Computed values

With r²SCAN+rVV10, we obtain for the reaction Mg-O + NH3 → Mg-NH2 + H-O of one molecule with one Mg-O bond in a-MgSiO3 (one representative bond (d = 2.19 Å), attacked Mg with 6 O neighbours, leaving O with 1 Si and 3 Mg neighbours at 90°, 90°, 99° to the bond, no molecule present) (remark: a learned potential made the glass) an attacked-Mg Bader charge of 1.73 e and a net atomic charge of the leaving O from Bader analysis of -1.65 e.